DFT results

CrFePd4 (P4/mmm) by DFT-r2SCAN → states at the Fermi level 0.74 per eV per atom
Zr4Rh7Ga6 (Im-3m) by DFT-r2SCAN → states at the Fermi level 0.85 per eV per atom